Computed values

(101) AlNb₄B surface (P4/mcc, tetragonal), 7.7 Å thick film | HSE12 (remark: doubtful: it includes the strain energy of another functional's geometry) | specific surface energy: 2.84 J/m^2
(101̄1) Fe₆Nb₇ μ phase surface, 12.6 Å thick film | N12 (remark: doubtful: it includes the strain energy of another functional's geometry) | specific surface energy: 3.08 J/m^2
(0001) ilmenite SnZnO₃ surface, 4.7 Å thick film | r²SCAN | specific surface energy: 0.55 J/m^2
Cd2SeTe (I-42d), (110) surface, 6.7 Å film | GGA-PBEsol | specific surface energy: 0.32 J/m^2
Fe2PdNi (I4/mmm), (100) surface, 9.0 Å film | HSE06 (remark: doubtful: it includes the strain energy of another functional's geometry) | specific surface energy: 1.85 J/m^2
(001) r-Al₂Ti surface, 6.0 Å thick film | r²SCAN | specific surface energy: 1.72 J/m^2
(100) GaBaSbF surface (P4/nmm, tetragonal), 4.8 Å thick film | GGA-PBEsol | specific surface energy: 0.52 J/m^2
Li2PtO3 (C2/m), (010) surface, 9.0 Å film | HISS (remark: doubtful: it includes the strain energy of another functional's geometry) | specific surface energy: 3.79 J/m^2
Y2PdCuAl4 (Amm2), (010) surface, 4.2 Å film | PET-OMAD-S (machine-learned potential) | specific surface energy: 1.47 J/m^2
(112̄0) Co₂RuMo₃Si₃ surface (P3m1, trigonal), 5.9 Å thick film | HSEsol (remark: doubtful: it includes the strain energy of another functional's geometry) | specific surface energy: 2.58 J/m^2
Sc3Ru2Al (P4/mmm), (110) surface, 6.9 Å film | HSE06 (remark: doubtful: it includes the strain energy of another functional's geometry) | specific surface energy: 1.96 J/m^2
(101̄0) In₃Au₂IrY₃ surface (P6̄2m, hexagonal), 13.2 Å thick film | SevenNet-0 (machine-learned potential) | specific surface energy: 0.81 J/m^2
(101) Bi₂NiZr₄ surface (I4/mcm, tetragonal), 9.2 Å thick film | GGA-PBEsol | specific surface energy: 1.53 J/m^2
(110) MoTa₃N₄ surface (P2/m, monoclinic), 10.0 Å thick film | HISS (remark: doubtful: it includes the strain energy of another functional's geometry) | specific surface energy: 2.53 J/m^2
(110) Ti₅Se₄ surface (I4/m, tetragonal), 6.8 Å thick film | GGA-PBEsol | specific surface energy: 0.64 J/m^2
Mg3RuPd2Sn3 (P-62m), (10-10) surface, 6.6 Å film | r²SCAN | specific surface energy: 1.09 J/m^2
(001) Ga₂V₂Nb surface (C2/m, monoclinic), 4.8 Å thick film | vdW-DF-C09 (remark: doubtful: it includes the strain energy of another functional's geometry) | specific surface energy: 2.81 J/m^2
chalcopyrite AgGaS2 (I-42d), (110) surface, 16.0 Å film | PET-OMAD-S (machine-learned potential) | specific surface energy: 0.40 J/m^2
(110) Zr₄CN₃ surface (P4/mmm, tetragonal), 6.9 Å thick film | HSE06 (remark: doubtful: it includes the strain energy of another functional's geometry) | specific surface energy: 1.55 J/m^2
Ca2CdAsBi (Cmc21), (110) surface, 8.6 Å film | GGA-PBEsol | specific surface energy: 0.79 J/m^2
(001) NiTi₂ surface (I4/mmm, tetragonal), 14.4 Å thick film | PBEsol+SOC (remark: doubtful: it includes the strain energy of another functional's geometry) | specific surface energy: 2.63 J/m^2
(100) Bi₂Sc₂La₂P surface (I4/mmm, tetragonal), 12.1 Å thick film | r²SCAN | specific surface energy: 0.78 J/m^2
(110) PdSc₂Mg₂ surface (I4/mmm, tetragonal), 6.9 Å thick film | r²SCAN | specific surface energy: 1.08 J/m^2
(001) AuCoHf₂ surface (P2₁/m, monoclinic), 12.2 Å thick film | r²SCAN | specific surface energy: 1.73 J/m^2